Simulation summary

DFT (r2SCAN) predicts that BaSm2FeS5 (I4/mcm) has a total magnetization excluding 4f moments of 4 μB per formula unit and a magnetization excluding 4f moments of 0.23 T.